Calculated properties

Crystal	Theory	Remark	Adatom adsorption energy E_ads (gas-phase atom as zero, negative if bound) [eV]
a single Si adatom on Ag(110)	r²SCAN+rVV10	not checked against measurements	-4.271